Calculated properties

When Hg3S2Se [P-4m2] (P-4m2 order with 44% unlike pairs) is calculated with HSE06, the theoretical band gap is 0.2 eV. When Fe2WCSn [P4/mmm] (+2% biaxial strain in the (001) plane) is calculated with HSE06, the theoretical band gap is 0.0 eV. We ran r2SCAN+D3(BJ) on AgCu intermetallic [No. 123] (-2.25% uniaxial strain along [110], other dimensions held) and found that its theoretical band gap is 0.0 eV. When C5H5BrNO4Re [No. 2] (at 2 GPa) is calculated with CAM-B3LYP, the theoretical band gap is 7.0 eV.